{"compound": "GdBiCuO4", "space_group": "I4mm", "method": "r2SCAN+U+rVV10", "shortest Cu–O bond length [Å]": 1.95, "shortest Bi–O bond length [Å]": 2.25, "shortest Gd–O bond length [Å]": 2.37}
{"compound": "Zn6GaAl12", "space_group": "R-3", "method": "DFT (r2SCAN)", "shortest Zn–Al bond length [Å]": 2.77, "distance between nearest aluminum atoms [Å]": 2.79, "shortest Ga–Al bond length [Å]": 2.81}
{"compound": "MnScInTe3", "space_group": "Cmcm", "method": "r2SCAN+rVV10", "shortest Mn–Te bond length [Å]": 2.66, "shortest Sc–Te bond length [Å]": 2.96, "shortest In–Te bond length [Å]": 3.45}
{"compound": "C6H3KN8O9", "space_group": "P-1", "method": "r2SCAN+rVV10", "shortest O–H bond length [Å]": 0.97, "shortest N–H bond length [Å]": 1.05, "shortest O–N bond length [Å]": 1.22, "shortest C–N bond length [Å]": 1.32, "distance between nearest nitrogen atoms [Å]": 1.33, "distance between nearest carbon atoms [Å]": 1.39}
{"compound": "Sc3Ni2Zn9", "space_group": "Immm", "method": "DFT (r2SCAN)", "distance between nearest zinc atoms [Å]": 2.47, "shortest Ni–Zn bond length [Å]": 2.49, "shortest Sc–Ni bond length [Å]": 2.66, "shortest Sc–Zn bond length [Å]": 2.91}
{"compound": "NbRhIr4", "space_group": "Cmmm", "method": "DFT (r2SCAN)", "distance between nearest iridium atoms [Å]": 2.69, "shortest Nb–Ir bond length [Å]": 2.71, "shortest Rh–Ir bond length [Å]": 2.71}
{"compound": "PdCu14Si", "space_group": "Amm2", "method": "DFT (r2SCAN)", "distance between nearest copper atoms [Å]": 2.48, "shortest Cu–Si bond length [Å]": 2.52, "shortest Pd–Si bond length [Å]": 2.52}
{"compound": "Ca2Ir3PdGe4", "space_group": "P-4m2", "method": "DFT (r2SCAN)", "shortest Ir–Ge bond length [Å]": 2.43, "shortest Pd–Ge bond length [Å]": 2.51, "shortest Ca–Ir bond length [Å]": 3.21}
{"compound": "KInSiF6", "space_group": "P312", "method": "DFT (r2SCAN)", "shortest Si–F bond length [Å]": 1.70, "shortest K–F bond length [Å]": 2.58, "shortest In–F bond length [Å]": 2.82}
{"compound": "Ni3Bi2Se2", "space_group": "R-3m", "method": "DFT (r2SCAN)", "shortest Ni–Se bond length [Å]": 2.28, "shortest Ni–Bi bond length [Å]": 2.82}
{"compound": "ordered Mn2NiGe0.5Si0.5", "space_group": "P-4m2", "method": "DFT (r2SCAN)", "shortest Mn–Ni bond length [Å]": 2.51, "shortest Ni–Si bond length [Å]": 2.51, "distance between nearest manganese atoms [Å]": 2.53, "shortest Mn–Ge bond length [Å]": 2.59}
{"compound": "Ba2In4GaSn3", "space_group": "P-4m2", "method": "DFT (r2SCAN)", "shortest In–Sn bond length [Å]": 2.86, "shortest In–Ga bond length [Å]": 2.92, "shortest Ba–Ga bond length [Å]": 3.73}
{"compound": "RbIn2TiI6", "space_group": "P1", "method": "r2SCAN+U+rVV10", "shortest Ti–I bond length [Å]": 2.81, "shortest In–I bond length [Å]": 3.29, "shortest Rb–I bond length [Å]": 3.52}
{"compound": "MnNi15Sb4", "space_group": "P4/mmm", "method": "DFT (r2SCAN)", "shortest Mn–Ni bond length [Å]": 2.51, "distance between nearest nickel atoms [Å]": 2.51, "shortest Ni–Sb bond length [Å]": 2.59}
{"compound": "CaPt2Si", "space_group": "P6222", "method": "DFT (r2SCAN)", "shortest Pt–Si bond length [Å]": 2.32, "shortest Ca–Pt bond length [Å]": 3.12}
{"compound": "PdSi2", "space_group": "Fm-3m", "method": "DFT (r2SCAN)", "shortest Pd–Si bond length [Å]": 2.50}
{"compound": "Pd6Au2Zn", "space_group": "C2/m", "method": "DFT (r2SCAN)", "distance between nearest palladium atoms [Å]": 2.69, "shortest Pd–Zn bond length [Å]": 2.69, "shortest Pd–Au bond length [Å]": 2.79}
{"compound": "C14H13N3O7", "space_group": "P-1", "method": "r2SCAN+rVV10", "shortest H–N bond length [Å]": 1.03, "shortest H–O bond length [Å]": 1.03, "shortest C–H bond length [Å]": 1.08, "shortest C–O bond length [Å]": 1.22, "shortest O–N bond length [Å]": 1.23, "distance between nearest carbon atoms [Å]": 1.37}
{"compound": "URhIn5", "space_group": "P4/mmm", "method": "DFT (r2SCAN)", "shortest Rh–In bond length [Å]": 2.75, "distance between nearest indium atoms [Å]": 2.96, "shortest U–In bond length [Å]": 3.25}
{"compound": "Zn2RuCl8", "space_group": "P-1", "method": "r2SCAN+rVV10", "shortest Ru–Cl bond length [Å]": 2.31, "shortest Zn–Cl bond length [Å]": 2.31}
{"compound": "GdY3S6", "space_group": "P21/m", "method": "DFT (r2SCAN)", "shortest Y–S bond length [Å]": 2.66, "shortest Gd–S bond length [Å]": 2.83}
{"compound": "CaRh2Zn2", "space_group": "P4/mbm", "method": "DFT (r2SCAN)", "shortest Rh–Zn bond length [Å]": 2.61, "shortest Ca–Zn bond length [Å]": 2.86}
{"compound": "TiCo8", "space_group": "I4/mmm", "method": "DFT (r2SCAN)", "distance between nearest cobalt atoms [Å]": 2.41, "shortest Ti–Co bond length [Å]": 2.56}
{"compound": "Sr2Ir3Ge5", "space_group": "Ibam", "method": "DFT (r2SCAN)", "shortest Ir–Ge bond length [Å]": 2.45, "shortest Sr–Ge bond length [Å]": 3.07}